Simulation summary

Within RPBE at r2SCAN's lattice, a nearest-neighbor Sn_Si–B_Si pair in silicon (Si) (charge -1, C3v symmetry, local vibrational mode: the 2nd highest of 2) is found to have a harmonic wavenumber (64-site cell, one k-point) of 542 cm-1.
Within r2SCAN+rVV10//rev-vdW-DF2, adsorbed CH3O on the Al/Rh-terminated (110) surface of RhAl (in-plane cell area 1.01 nm²) (remark: not checked against measurements; the surface itself rearranges; at best metastable in rev-vdW-DF2; may be far too high, as forms that rebuild the surface were set aside) is found to have a mean formation energy per adsorbate (12.9 per nm², against CH4(g), H2O(g) and H2(g)) of 1.01 eV.
Within HSE06 on r2SCAN+rVV10 geometries, cerium-doped HfO2 in the polar Pca2_1 phase, Ce on 6.25% of cation sites (εxx = εyy = 0% referred to the polar phase's (111) plane, this phase's own lowest-energy orientation, one SQS realization, Hf30Ce2O64) (remark: not checked against measurements) is found to have a calculated band gap (counting any defect levels) of 4.01 eV.
Ar migration by the interstitial mechanism in RuAl [Pm-3m] was studied in PBEsol + harmonic transition-state theory on rescaled r2SCAN geometries and vibrations (remark: not checked against measurements; the small cell strains the interstitial, raising its energy; the small cell strains the saddle, raising its energy; the barrier differs much at the rougher settings that chose the path; rough, as the barrier is comparable to kT; most of the impurity would be trapped at vacancies, so a measured diffusivity would be lower), where its log10 of the diffusivity in m²/s (100 °C) equals -8.6, its log10 of the diffusivity in m²/s (400 °C) equals -7.9, its log10 of the diffusivity in m²/s (800 °C) equals -7.6, its activation energy of diffusion (Arrhenius slope at 400 °C) equals 0.11 eV and its log10 of the diffusion prefactor D0 in m²/s (400 °C) equals -7.1.
The reaction Mg* + Al(C2H5)3(g) → [1 Al in Mg's place, with 1 C2H5 adsorbed]* + Mg(C2H5)2(g) at a top Mg atom (originally bonded to 5 O) on bare (100) facet of MgO (surface area of 1.41 nm² per cell) was studied in ωB97M-V//r2SCAN+rVV10 (remark: not checked against measurements), where its reaction energy of the conversion equals 1.04 eV.
Within ωB97M-V//r2SCAN+rVV10, the reaction In(py)* + 3 F* → In vacancy + InF3(py)(g) (py = pyridine) at a top In atom (originally bonded to 6 F) on InF3(01-12) (1.17 nm² cell) (remark: not checked against measurements) is found to have a desorption energy of the etch product of 4.44 eV.
Within LAK, PdAsS [P213, cubic] (structure optimized with r2SCAN) is found to have a ballistic conductance per area (across the (001) plane) of 0.290 ×10¹⁵ S/m², a ballistic conductance per area (across the (110) plane) of 0.303 ×10¹⁵ S/m² and a ballistic conductance per area (across the (111) plane) of 0.315 ×10¹⁵ S/m².
Within r2SCAN+rVV10, In-La co-doped wurtzite AlN with 12.5% In and 12.5% La on the cation sites (no applied stress, one SQS realization with cell contents Al36In6La6N48) is found to have an effective coordination number of Al of 4.0, a mean bond length of Al of 1.914 Å, an effective coordination number of La of 3.9, a mean bond length of La of 2.330 Å, an effective coordination number of In of 4.0 and a mean bond length of In of 2.149 Å.
the reaction chain-C6* → 2 CCC* on Ru/Si-terminated CsCl-type RuSi(110) (chain-C6: a chain of bare carbon atoms) was studied in RPBE//rev-vdW-DF2, where its activation barrier from the adsorbed reactant equals 1.87 eV.
Interstitial F in InGaZnO4 [P2/m] (Ga and Zn ordered in rows, charge -1, atom: O with 2 Ga at 1.83 to 2.02 Å and 2 Zn at 2.07 to 2.08 Å, 2.4 Å from the defect) was studied in r²SCAN, where its Bader charge of O (ground state) equals -1.31 e and its change in the Bader charge of O (from the perfect crystal) equals -0.01 e.
Within ωB97M-V//ωB97X-D3(BJ), the gas-phase dissociation Ga(MeCp)Me⁺ → Ga(MeCp) + CH3⁺ (remark: not checked against measurements) is found to have a dissociation energy at 0 K of 4.80 eV.
A surface Al atom (bonded to 6 O; 2.8 Å below the surface's top heavy atom) of amorphous Al2O3 with 7.2 OH per nm² was studied in HSE06 ΔSCF on r2SCAN+rVV10 geometries (remark: one small patch, and a learned potential made the glass; the surface is metastable, as it has a lower form; its calibration, in a metal, may not carry over), where its core-level Al 2p3/2 binding energy (from the vacuum level, calibrated to one measured line) equals 79.62 eV.
Within r2SCAN+rVV10, tetragonal P42/nmc HfO2 with Ca substituting 3.12% of the cation sites and charge-compensating vacancies on 1.56% of the O sites (εxx = εyy = 0% referred to the polar phase's (111) plane, this phase's own lowest-energy orientation, one SQS realization, Hf31CaO63) (remark: this method missed its lab check; the tetragonal cell is distorted, and is tetragonal only on average) is found to have an energy relative to the polar Pca21 film of 53.5 meV per formula unit.
NH3* → NH2* + H* on Cp-precovered Ru(0001) (1.9 Cp/nm²) (in-plane cell area 1.59 nm²) was studied in harmonic transition-state theory on RPBE//rev-vdW-DF2 (remark: any barrier to entering the layer is left out), where its log10 of the reaction probability per collision from the gas (300 °C, if the layer doesn't block it) equals -9.7.
Within ωB97X-D3(BJ), gaseous SiH2Et⁺ (singlet, cation of: ethyldihydridosilicon) is found to have a Si-H distance (center to ligand) of 1.466 Å, a Si-C distance (center to ligand) of 1.798 Å, a C-Si-H angle of 120 degrees and a H-Si-H angle of 119 degrees.
Within r²SCAN, aluminum (Al) [Fm-3m, cubic] (isotropic in-plane tensile strain, (110) orientation, out-of-plane lattice spacing optimized) is found to have a strain energy (at 12% biaxial strain) of 172.7 meV/atom.